DFT results

compound & symmetry & system & method & remark & result \\
\hline
a-InGaZnO4 obtained at a quenching rate of 270 K ps⁻¹ & - & O atom (bonded to 3 In and 2 Zn; 2.92 Å from the defect) at an O vacancy holding one H (charge +1; as H on metal; the missing O was bonded to 2 In and 2 Zn; nearest metals Zn at 2.0 Å, Zn at 2.0 Å, In at 2.1 Å, Zn at 3.2 Å and Ga at 3.3 Å) & r²SCAN & not checked against measurements; a learned potential made the glass; includes a lasting rearrangement of the glass; without the cell's charged background, about 0.2 eV higher per unit of positive charge; with the core hole its sign may differ & initial-state chemical shift of the O 1s binding energy from its mean in the defect-free film -0.10 eV; initial-state O 1s core-level shift (CLS) from the same atom's binding energy in the pristine structure 0.17 eV \\
single Ta atom on free-standing ML 1H-WS2 with one empty S column & - & - & rev-vdW-DF2 on r2SCAN+rVV10 geometries & the same calculation in r2SCAN+rVV10 missed its lab check & adsorption energy at the most stable site, relative to the isolated atom (positive = bound) 5.79 eV; ETS − E_free atom for penetration through the sheet -1.55 eV; ΔE_min (ref. adatom on pristine sheet) -3.55 eV; energy relative to an adatom on the pristine sheet at the transition state for passing through 0.69 eV \\
layered hexagonal (held flat) GaN with Mg on 4.17% of the cation sites and Hf on 4.17% of the cation sites & - & stress-free, one quasi-random Ga44Mg2Hf2N48 cell & r2SCAN+rVV10 & - & mean atomic charge of Ga from Bader analysis 1.70 e; mean atomic charge of Mg from Bader analysis 1.71 e; mean atomic charge of Hf from Bader analysis 2.38 e; mean atomic charge of N from Bader analysis -1.73 e \\
H/Ge(110) surface, H-covered everywhere but the reaction site & - & reaction SiH2Cl2(g) → SiH2Cl* + Cl* (dissociative adsorption) at two bonded surface atoms (bare Ge and bare Ge), 1.36 nm² slab cell & HSE06-D3(BJ)//r2SCAN+rVV10 with a ωB97M-V cluster correction & not checked against measurements & precursor-state adsorption energy before reaction (negative = bound) -0.48 eV; reaction energy relative to the separated reactants -1.70 eV \\
amorphous In-Ga-Zn oxide (In:Ga:Zn = 2:1:1) & - & O atom (bonded to 2 In and 2 Zn; 3.06 Å from the defect) at interstitial H (charge -1; as H on metal; nearest metals Ga at 1.6 Å, Zn at 2.4 Å, In at 2.7 Å, In at 3.3 Å and In at 3.3 Å) & LAK on r2SCAN geometries & such values missed their lab check; a learned potential made the glass; usually not the lowest form at this charge & C_Q(¹⁷O) 2.28 MHz \\
bond-switch-generated a-SiO2 of normal density & - & reaction Si-O + H2O → Si-OH + H-O of one molecule with one Si-O bond, a single typical 1.6 Å bond between the attacked Si (bound to 4 O) and the leaving O (bound to 2 Si, bond angle 156°) & r2SCAN+rVV10 & not checked against measurements; the glass is a bond-switching model & energy of the unreacted molecule adjacent to the bond vs. the isolated molecule and guest-free glass -0.55 eV \\
a-InGaZnO (In:Ga:Zn = 1:3:2) with one O atom replaced by F & - & O site originally coordinated by Ga (1.84 Å), Zn (1.89 Å) and In (2.16 Å), EF at the CBM, referenced to ½F2 and ½O2 & r²SCAN & a learned potential made the glass; not checked against measurements; one site in one model; may include the glass's own relaxation; the ion has left its site, so it's more like an interstitial near a neutral vacancy & defect formation energy, q = -1 0.15 eV \\
gallium monoarsenide (GaAs) & - & point defect Mo_Ga, -1 charge state, 1 × 10²⁰ defects per cm³, excluding phonon scattering by free carriers & PBEsol (partly with r2SCAN force constants) + T-matrix and Boltzmann transport & the same calculation in r2SCAN missed its lab check on dopants that give free carriers; the defect's scattering is probably a little low; the change in the bonds probably reaches beyond the atoms calculated; from a small supercell, whose images affect the defect strongly; sensitive to a small gap between the defect's levels & relative decrease in lattice thermal conductivity κL at 300 K 22 %; additional thermal resistivity at 300 K 7.7 m K/kW \\
TiCl2* dissociation to TiCl* + Cl* over Si-terminated TiSi(210) (lattice constants b < c < a) & - & - & rev-vdW-DF2 & this method puts whole depositions too far uphill & energy of reaction with all species adsorbed separately 1.13 eV \\
Pca2_1 HfO2:(Y,Gd) with 3.12% Y and 3.12% Gd on the cation sublattice and 1.56% charge-compensating V_O on the O sublattice & - & zero stress, one Hf30YGdO63 special quasirandom structure (SQS) & GGA-PBEsol & not checked against measurements & VRH bulk modulus 211 GPa; isotropic aggregate shear modulus, (GV + GR)/2 103 GPa \\
elemental silicon (Si) & - & O_i–Au_Si center, charge 0, spin 1/2, about Cs symmetry, nucleus: Si with 3 Si at 2.33 to 2.36 Å and 1 Au at 2.42 Å, with the most spin, mean of 2 alike & HSE06 & - & Voronoi atomic spin population ρ 0.186 electrons; Ns↑ − Ns↓ in the atom's PAW sphere 0.011 electrons; p-projected spin magnetization within the atom's PAW sphere 0.071 electrons; integrated d spin density inside the atomic PAW sphere 0.001 electrons \\
ionizing collision of an electron with a free ZrI2 molecule producing ZrI + I⁺ + 2e & - & - & PBE0-D3(BJ)//ωB97X-D3(BJ) & not checked against measurements; includes a large, rough spin-orbit shift; a ground state's spin is unsure & thermochemical threshold Eth(0 K) 14.20 eV \\
corundum-type gallia & - & point defect Mn_Ga & r²SCAN & - & nearest-neighbour Mn–O distance, charge state +3 1.73 angstrom; Δr(Mn) from the lattice site, q = +3 0.08 angstrom; nearest-neighbour Mn–O distance, charge state +2 1.81 angstrom; Δr(Mn) from the lattice site, q = +2 0.09 angstrom; nearest-neighbour Mn–O distance, charge state +1 1.88 angstrom; Δr(Mn) from the lattice site, q = +1 0.12 angstrom \\
isolated neutral Ta–Re atom pair & - & state: lowest found, energy reference: free atoms & scalar-relativistic LDA & not checked against measurements; lacks spin-orbit coupling, which matters here & V(r = 1.1 Å) 151.7 eV; V(r = 1.2 Å) 87.86 eV; V(r = 1.3 Å) 49.01 eV; V(r = 1.4 Å) 25.22 eV; V(r = 1.5 Å) 10.75 eV; V(r = 1.6 Å) 2.144 eV \\
SiGe (F-43m) at a substitutional Bi doping level of 7.3×10²⁰ cm⁻³ (Si-site dopant fraction x = 3.12%) & - & ordered alloy, periodically repeated neutral dopants, lattice constants fixed at the undoped r2SCAN values, no SOC & TASK on r2SCAN geometries & the same calculation in HSE06 missed its lab check & calculated carrier-induced bandgap shift at matched electron density (undoped host, uniform neutralising background) -0.025 eV; m*_opt (undoped host + jellium, same electron concentration) 0.352 m₀; unscreened Drude plasma energy with the dopants replaced by jellium at the same free-electron density 1.69 eV \\
bromellite (beryllium monoxide) & - & point defect Hf_Be, using elemental reference phases for the atomic chemical potentials & rev-vdW-DF2 with HSE06 band edges & not converged with the cell's size; an unsure finite-size correction; not checked against measurements & E_form (EF at midgap) 5.50 eV; q minimizing the formation energy E_f(q) at EF = Eg/2 above the VBM 2 e \\
4H-SiC & P63mc & interstitial B, 4H polytype, charge +1 & r2SCAN + T-matrix & not checked against measurements; the defect's scattering is probably a little low; a weak resonance can come from the cell's size & resonant frequency of phonon–defect scattering 6.7 THz \\
reaction Ru(MeCp)2* → Ru(cyclo[C(CH2)CHCHCHCH])(MeCp)* + H* on Ru(0001) & - & - & harmonic transition-state theory on rev-vdW-DF2 & this method missed its lab check on barriers & log₁₀ of the forward rate constant kf (s⁻¹) at 200 °C 9.8; log₁₀ of the forward rate constant kf (s⁻¹) at 300 °C 10.5; log₁₀ of the forward rate constant kf (s⁻¹) at 400 °C 10.9; lg(k_rev/s⁻¹) at 300 °C, site-normalised, unit coverages -7.2; base-10 logarithm of the reactive sticking coefficient at 300 °C 0.0 \\
Al adatom on Al-terminated D023 Al3Zr(112) & - & without reconstruction, thermodynamically most stable termination & r²SCAN & not checked against measurements; may include the magnetism of the slab's underside & 300 °C effective formation energy referred to the bulk crystal at stoichiometry 0.40 eV \\
amorphous oxide with a metal composition of In:Ga:Zn = 1:3:6 & - & O atom (neighbours Ga at 1.84 Å (which has 4 O), Ga at 1.88 Å (4 O), Zn at 1.98 Å (4 O); 3.63 Å from the defect) at an O vacancy (charge 0; the missing O was bonded to 2 Ga and 1 Zn; nearest metals Ga at 1.3 Å, Ga at 1.3 Å, Zn at 3.0 Å, Zn at 3.0 Å and Zn at 3.5 Å) & r2SCAN with a full core hole & such values missed their lab check; a learned potential made the glass; includes a lasting rearrangement of the glass & O K-edge absorption onset shift relative to the same atom without the defect -0.50 eV; O K-edge absorption centroid shift relative to the same atom without the defect 0.02 eV \\
the gas-phase dissociative ionization e⁻ + ZrH3(SH) → ZrH2(SH) + H⁺ + 2 e⁻ & - & - & ωB97M-V//ωB97X-D3(BJ) & not checked against measurements & thermochemical threshold Eth(0 K) 16.50 eV \\
hexagonal wurtzite Zn0.67Mg0.33O(0001) slab between the N-terminated (111) surfaces of two TaN electrodes shorted together & - & thickness: 8 cation planes, alloy ordering: zigzag chains of the minority cation, electrodes: B1 TaN strained to the film, model: abrupt, single-domain, interface: the one P points away from & r2SCAN+rVV10 & not checked against measurements; an electrode reconstructed & areal density of contacts between magnesium in the film and tantalum in the electrode 3.7 per nm²; shortest Mg(film)–Ta(electrode) distance 2.96 angstrom; average Mg(film)–Ta(electrode) contact distance 2.96 angstrom \\
gaseous HfCpMe2⁻ & - & singlet, anion of: (cyclopentadienyl)dimethylhafnium & PBE0-D3(BJ)//ωB97X-D3(BJ) & - & electronic energy of the triplet state with respect to the singlet state 0.16 eV \\
one Sr atom on free-standing graphene with a trivacancy & - & - & HSE06+rVV10 on r2SCAN+rVV10 geometries & the same calculation in r2SCAN+rVV10 missed its lab check & adsorption energy at the most stable site, relative to the isolated atom (positive = bound) 4.57 eV; ΔE_min (ref. adatom on pristine sheet) -3.55 eV \\